r²SCAN+rVV10 run on isolated Rh atom on suspended defect-free single-layer h-BN, strained 6% biaxially in tension (remark: not checked against measurements) finished: trans-sheet penetration energy barrier measured from the as-landed position = 3.28 eV
RPBE on r²SCAN+rVV10 geometries run on lone Bi atom on a substrate-free pristine GaS single layer (remark: not checked against measurements; assumes that the spin changes freely) finished: trans-sheet penetration energy barrier measured from the as-landed position = 3.58 eV
rev-vdW-DF2 on r²SCAN+rVV10 geometries run on Re adatom on substrate-free graphene with a V2 (divacancy) defect (remark: not checked against measurements; leaving the opening costs more) finished: trans-sheet penetration energy barrier measured from the as-landed position = 1.63 eV
rev-vdW-DF2 on r²SCAN+rVV10 geometries run on one Co atom on free-standing graphene with a Stone-Wales defect (remark: not checked against measurements) finished: trans-sheet penetration energy barrier measured from the as-landed position = 2.43 eV
RPBE on r²SCAN+rVV10 geometries run on one Bi atom on free-standing monolayer 1T-ZrS2 with one S vacancy in the upper face (remark: not checked against measurements; may not be converged) finished: through-layer migration barrier for an atom landing on the upper face, relative to its landing site = 3.37 eV, crossing barrier from the lower face to the upper face, with the landed adatom as initial state = 3.37 eV
HSE06+rVV10 on r²SCAN+rVV10 geometries run on Rh/1H-MoS2 free-standing monolayer with two adjacent top-face S monovacancies (one Rh atom) (remark: not checked against measurements) finished: through-layer migration barrier for an atom landing on the upper face, relative to its landing site = 3.41 eV, crossing barrier from the lower face to the upper face, with the landed adatom as initial state = 1.73 eV
r²SCAN+rVV10 run on lone hafnium adatom on suspended monolayer 1H-MoSe2 with a molybdenum monovacancy (remark: not checked against measurements; a trap on the path costs more to leave; leaving the opening costs more) finished: trans-sheet penetration energy barrier measured from the as-landed position = 0.06 eV
RPBE on r²SCAN+rVV10 geometries run on one Ru atom on suspended single-layer 1H-MoSe2 with one O substituting for Se on the upper side (remark: not checked against measurements; a trap on the path costs more to leave; from below, a trap on the path costs more to leave; assumes that the spin changes freely) finished: through-layer migration barrier for an atom landing on the upper face, relative to its landing site = 0.94 eV, crossing barrier from the lower face to the upper face, with the landed adatom as initial state = 1.25 eV
RPBE on r²SCAN+rVV10 geometries run on one Li atom on free-standing monolayer 1H-WSe2 with one Se vacancy in the upper face (remark: not checked against measurements; the path crosses beside the opening) finished: through-layer migration barrier for an atom landing on the upper face, relative to its landing site = 3.78 eV, crossing barrier from the lower face to the upper face, with the landed adatom as initial state = 3.26 eV
rev-vdW-DF2 on r²SCAN+rVV10 geometries run on Au single atom on pristine 1T-phase HfS2 monolayer, free-standing (remark: not checked against measurements) finished: trans-sheet penetration energy barrier measured from the as-landed position = 2.34 eV
rev-vdW-DF2 on r²SCAN+rVV10 geometries run on lone Al atom on a substrate-free pristine hexagonal bilayer SiO2 membrane (remark: not checked against measurements) finished: trans-sheet penetration energy barrier measured from the as-landed position = 1.04 eV
HSE06+rVV10 on r²SCAN+rVV10 geometries run on one Zn atom on free-standing monolayer h-BN with a single N vacancy (remark: not checked against measurements) finished: through-layer migration barrier for an atom landing on the upper face, relative to its landing site = 3.73 eV, crossing barrier from the lower face to the upper face, with the landed adatom as initial state = 3.73 eV
RPBE on r²SCAN+rVV10 geometries run on Mg adatom on a free-standing 1H-WSe2 monolayer containing a single top-layer Se vacancy (remark: not checked against measurements; the top is a crossing of two electronic states) finished: through-layer migration barrier for an atom landing on the upper face, relative to its landing site = 4.61 eV, crossing barrier from the lower face to the upper face, with the landed adatom as initial state = 3.72 eV
HSE06-D3(BJ) on r²SCAN+rVV10 geometries run on lone Br atom on a substrate-free monolayer of hexagonal BN with one vacant N site, the relaxed defect's two sides differ, and one is called the upper (remark: r2SCAN+rVV10 missed the one such barrier measured; the atom probably desorbs more easily than it passes; assumes that the spin changes freely; partly strain, at r2SCAN+rVV10's lattice constant) finished: barrier to pass through the sheet from where it lands (from above) = 6.57 eV, barrier to pass through the sheet from where it lands (from below) = 6.57 eV
r²SCAN+rVV10 run on one Ta atom on a free-standing InSe monolayer missing one Se atom from its upper face (remark: not checked against measurements; may not be converged; a trap on the path costs more to leave; from below, a trap on the path costs more to leave) finished: through-layer migration barrier for an atom landing on the upper face, relative to its landing site = 0.51 eV, crossing barrier from the lower face to the upper face, with the landed adatom as initial state = 0.55 eV
rev-vdW-DF2 run on lone platinum adatom on suspended monolayer 1H-TaS2 with a tantalum monovacancy (remark: not checked against measurements; leaving the opening costs more) finished: trans-sheet penetration energy barrier measured from the as-landed position = 0.17 eV, through-plane migration barrier across the sheet from the deepest site = 0.40 eV